gamma-lithium boron nitride, Si(N), 1/8 substitution by MACE-MPA-0 (machine-learned potential) → substitution energy E_sub 3.96 eV
MoSiO₄ (space group Cmmm) by DFT-PBE → atomic volume 9.6 Å3/atom